{"formula": "rutile O2Ti", "sg": "P4_2/mnm", "case": "molybdenum at the titanium position, total spin moment of 2 μB in the 0 charge state and 3 μB in the -1 charge state, with a metastable structure in the 0 charge state", "xc": "r2SCAN meta-GGA", "remark": "the carrier changes its orbital on the way; depends on the cell's size; such barriers missed their lab check, and real ones can be far lower", "classical capture barrier from the configuration-coordinate curves (electron capture at charge 0) [eV]": 0.04, "Marcus capture barrier (electron capture at charge 0) [eV]": 0.04}
{"formula": "reaction AlI3* → AlI2* + I* on Al-terminated θ-CuAl2(001) precovered with 3.8 (Cp) per nm²", "case": "simulation cell of 1.83 nm² in the surface plane", "xc": "harmonic transition-state theory on optB88-vdW//rev-vdW-DF2", "remark": "the same calculation in rev-vdW-DF2 missed its lab check on clean surfaces' barriers; the surface itself rearranges; the search may have missed a lower arrangement of the layer; no saddle, and the path may rise further; may be too fast, as any rise to the separated fragments isn't counted", "log10 of the forward rate constant in s⁻¹ (200 °C)": -6.5, "log10 of the forward rate constant in s⁻¹ (300 °C)": -3.3, "log10 of the forward rate constant in s⁻¹ (400 °C)": -1.0}
{"formula": "cubic CNb", "sg": "Fm-3m", "case": "cadmium diffusion via vacancies, substitutional on the Nb site, paired with V_Nb", "xc": "RPBE on r²SCAN geometries", "remark": "the same calculation in r2SCAN missed its lab check; the ideal crystal is unstable in this method; an upper bound", "activation energy of diffusion at a fixed vacancy concentration [eV]": 3.16}
{"formula": "In-Ga-Zn oxide (amorphous, 2:3:1 metal atomic ratio)", "case": "O atom (bonded to 1 In and 2 Ga; 3.47 Å from the defect) at interstitial H (charge -1; as a hydroxyl; nearest metals Ga at 2.6 Å, Ga at 2.6 Å, Ga at 2.8 Å, Ga at 3.4 Å and Zn at 3.4 Å)", "xc": "HSE06 on r²SCAN geometries", "remark": "such values missed their lab check; a learned potential made the glass; it may ionize in a larger cell; metals trap two of the electrons, and in HSE06 such forms are almost never as stable as charge +1", "quadrupole coupling C_Q of ¹⁷O [MHz]": 5.33}
{"formula": "SiCl4 adsorbed on Si-terminated TaSi2(10-12) precovered with 11.8 Si per nm²", "case": "1.53 nm² cell", "xc": "r²SCAN+rVV10//rev-vdW-DF2", "remark": "the same calculation in rev-vdW-DF2 missed its lab check on clean surfaces", "adsorption energy (negative if bound) [eV]": -0.48, "change in adsorption energy from the clean surface (positive if weaker) [eV]": -0.06}
{"formula": "a-GaZnO (Ga:Zn = 1:1)", "case": "O atom (bonded to 1 Ga and 3 Zn; 2.71 Å from the defect) at interstitial H (charge +1; as a hydroxyl; nearest metals Zn at 2.5 Å, Ga at 2.5 Å, Zn at 2.5 Å, Zn at 2.6 Å and Ga at 2.8 Å)", "xc": "HSE06 on r²SCAN geometries", "remark": "such values missed their lab check; a learned potential made the glass; includes a lasting rearrangement of the glass", "quadrupole coupling C_Q of ¹⁷O [MHz]": -2.57}
{"formula": "3C-GaP", "case": "defect pair of silicon at the gallium position and nitrogen at the phosphorus position, charge 0, spin 1/2, about Cs symmetry, nucleus: P with 4 Ga at 2.36 to 2.38 Å, 6.13 Å from the atom with the most spin, mean of 2 alike", "xc": "PBEsol on HSE06 geometries", "remark": "probably depends on the cell's size; the isotropic part lacks core polarization; in a test radical the isotropic part was over 25% off the all-electron value", "isotropic ³¹P hyperfine coupling a [MHz]": 93.3, "axial ³¹P hyperfine coupling b (A∥ = a + 2b) [MHz]": 2.63}
{"formula": "β-Ga2O3", "case": "defect pair of sulfur at the oxygen position and sulfur at the oxygen position, charge-state-specific ground-state geometry", "xc": "DD-r²SCAN", "remark": "not checked against measurements", "relaxation volume (charge +2, Fermi level at the valence band top) [Å³]": 19.3, "relaxation volume (charge +2, Fermi level at the conduction band bottom) [Å³]": 33.7, "slope of the formation energy with tensile biaxial strain in the (001) plane (charge +2, Fermi level at the valence band top) [meV/%]": -180, "slope of the formation energy with tensile strain under uniaxial stress along [100] (charge +2, Fermi level at the valence band top) [meV/%]": 4}
{"formula": "a-InZnO (In:Zn = 2:1)", "case": "O atom (bonded to 2 In and 1 Zn; to 2 In and 2 Zn without the defect; 2.88 Å from the defect) at interstitial H (charge +1; as a hydroxyl; nearest metals In at 2.6 Å, In at 2.6 Å, In at 2.7 Å, Zn at 2.8 Å and Zn at 2.9 Å)", "xc": "LAK on r²SCAN geometries", "remark": "such values missed their lab check; a learned potential made the glass", "quadrupole coupling C_Q of ¹⁷O [MHz]": 3.45}
{"formula": "cubic InP", "sg": "F-43m", "case": "lattice In atom given an initial recoil energy, E_PKA = 11.9 eV, single run, coordination 4 P, 144-atom box, 0 K, recoil angle ≈3° to [111] and 3° to a PKA-to-neighbor bond vector, impact parameter b = 0.1 Å for P 2.5 Å ahead", "xc": "RPBE on r²SCAN geometries", "remark": "not checked against measurements", "potential energy over the perfect crystal's (at the trajectory's highest frame) [eV]": 9.11}
{"formula": "wurtzite GaN with In on 8.33% of the cation sites", "case": "(0001) film at 0% biaxial strain, one quasi-random Ga44In4N48 cell, uniform polarization reversal through the layered hexagonal structure", "xc": "HSE06 on r²SCAN+rVV10 geometries", "theoretical band gap (at the transition state) [eV]": 3.07}
{"formula": "(111) face of bare rhodium", "case": "ordered monolayer of the phosphonic acid C18H39O3P (R-PO(OH)2 → RPO3* + H2, R = octadecyl), packing density 4.02 molecules/nm², 1 per supercell", "xc": "r²SCAN+rVV10 on rev-vdW-DF2 geometries", "remark": "this kind of calculation missed its lab check; such changes were mostly too negative", "change in work function on coating [eV]": -0.92}
{"formula": "wurtzite ZnO with Be on 25% of the cation sites", "case": "(0001) film at -2% biaxial strain, one quasi-random Zn36Be12O48 cell, uniform polarization reversal through the layered hexagonal structure", "xc": "DFT-LDA", "remark": "not checked against measurements", "switching barrier [meV per formula unit]": 312.2, "energy of the reversed state relative to the start, with the dopants left in place [meV per formula unit]": -3.3, "spontaneous polarization (half the charge switched along c) [μC/cm²]": 104.0}
{"formula": "trigonal CW2", "sg": "P-31m", "case": "germanium at the carbon position, lowest-energy inequivalent site", "xc": "r2SCAN meta-GGA", "Bader charge of Ge [e]": -0.50, "magnetic moment of Ge [μB]": 0, "relaxation volume [Å³]": 13.3, "shortest Ge-W distance [Å]": 2.32}
{"formula": "a-InGaO (In:Ga = 2:1)", "case": "Ga atom (bonded to 5 O; 3.96 Å from the defect) at an O vacancy holding two H (charge 0; as two H on metals; the missing O was bonded to 2 In and 2 Ga; nearest metals In at 1.9 Å, Ga at 2.1 Å, In at 2.1 Å, Ga at 2.9 Å and Ga at 3.4 Å)", "xc": "r2SCAN meta-GGA", "remark": "such values missed their lab check; a learned potential made the glass; includes a lasting rearrangement of the glass", "quadrupole coupling C_Q of ⁷¹Ga [MHz]": -12.3, "field-gradient asymmetry η": 0.32}
{"formula": "an O vacancy in a stack of monoclinic HfO2(010) between TiN(001) electrodes with 7.5 more O per nm²", "case": "9.7 Å from the electrode's outer plane at interface 2, in the monoclinic HfO2, at a site bonded to 4 Hf, 9.4×10¹³ per cm²", "xc": "LAK", "remark": "one site in one model; not checked against measurements", "formation energy at the electrode's Fermi level (against O2 molecules) [eV]": 6.57, "scavenging energy to move this site's O into the electrode (negative if favourable) (on an inner site of the electrode's N, which is pushed towards the interface or into it) [eV]": 5.99, "scavenging energy to move this site's O into the electrode (negative if favourable) (in a vacancy of N that the electrode already has) [eV]": 1.38, "energy to move this site's O to the nearer interface (negative if favourable) [eV]": 4.32}
{"formula": "TiAlN2", "sg": "I41/amd", "case": "Cl trapped at a vacancy of N, Cl next to 3 Al and 3 Ti and 2 N", "xc": "r²SCAN+rVV10 on rescaled r²SCAN geometries", "remark": "not checked against measurements; the small cell strains the interstitial, raising its energy", "binding energy of interstitial Cl to the vacancy (positive if they attract, without zero-point energy) [eV]": 6.50, "binding energy of interstitial Cl to the vacancy (positive if they attract, with zero-point energy from r2SCAN) [eV]": 6.50}
{"formula": "monoclinic O2Zr", "case": "carbon at the oxygen position, O site in a shell of 4 Zr, mean radius 2.21 Å, charge states +1 and 0 with net moments of 1 μB and 0 μB respectively, the +1 state being metastable", "xc": "r2SCAN meta-GGA", "remark": "one charge is never the lowest (negative U); the host also self-traps holes; such barriers missed their lab check, and real ones can be far lower", "classical capture barrier from the configuration-coordinate curves (hole capture at charge 0) [eV]": 0.25, "Marcus capture barrier (hole capture at charge 0) [eV]": 0.24}
{"formula": "orthorhombic HfO2", "sg": "Pca2_1", "case": "tungsten at the hafnium position, total magnetization (μB): 0 for q = -4, 1 for q = -5", "xc": "r2SCAN meta-GGA", "remark": "one charge is never the lowest (negative U); an unsure charge correction; one charge would lose its carrier to a band", "mass-weighted displacement ΔQ between the charge states (-4/-5) [amu^½ Å]": 2.88, "largest displacement of an atom between the charge states (-4/-5) [Å]": 0.17}
{"formula": "α-quartz O2Si", "case": "defect pair of the lithium interstitial and carbon at the oxygen position, total magnetization (μB): 1 for q = 0, 0 for q = -1", "xc": "HSE06 hybrid DFT", "remark": "such energies were too low in their lab check", "vertical emission energy if radiative (electron capture at charge 0) [eV]": 2.26, "vertical photoionization energy (electron release from charge -1) [eV]": 4.69, "vertical emission energy if radiative (hole capture at charge -1) [eV]": 3.13, "vertical photoionization energy (hole release from charge 0) [eV]": 5.56}
{"formula": "WS2", "sg": "P63/mmc", "case": "cleavage on the (0001) plane, 2H polytype, cut between atomic planes 3.12 Å apart, with S outermost on both sides", "xc": "r²SCAN+rVV10", "remark": "on a k-mesh that may miss the band edges", "theoretical band gap (at a rigid opening of 1.4 Å) [eV]": 1.25, "theoretical band gap (at a rigid opening of 1.9 Å) [eV]": 1.26, "theoretical band gap (at a rigid opening of 2.6 Å) [eV]": 1.27, "theoretical band gap (at a rigid opening of 3.6 Å) [eV]": 1.28}
{"formula": "p(2×2) asymmetric-dimer phase of clean Si0.5Ge0.5(100)", "case": "F atom (in BF2; bonded to B; one of 2 alike) of reacted BF3 (split into BF2 (on Ge) and F (on Si)), surface coverage 0.82 nm⁻²", "xc": "r²SCAN ΔSCF on r²SCAN+rVV10 geometries", "remark": "its lab check passed, but had no case like this; one random arrangement of the alloy; other products may be lower", "core-level F 1s binding energy (from the vacuum level of the adsorbate-free surface, calibrated to one measured line) [eV]": 692.10}
{"formula": "C", "sg": "Fd-3m", "case": "vacancy of C next to a vacancy of C, net spin 0 μB at charge +2 and 1 μB at charge +1", "xc": "HISS + one-dimensional multiphonon theory with HSE06 coupling", "remark": "such values missed their lab check badly, and real capture can be far faster", "direct multiphonon capture cross-section at 300 K (hole capture at charge +1) [cm²]": 3.7e-20}
{"formula": "Mo(CH2CHCHCH2)(CH2CHCCH2)(ads) on O-precovered Mo(110) with an O areal density of 8.0 × 10^14 cm⁻²", "case": "simulation cell of 1.12 nm² in the surface plane", "xc": "r²SCAN+rVV10//rev-vdW-DF2", "remark": "the same calculation in rev-vdW-DF2 missed its lab check on clean surfaces; the layer rearranges into a higher form than its reference, and a lower one may exist", "formation energy (against Mo(s), CH4(g) and H2(g)) [eV]": 8.15}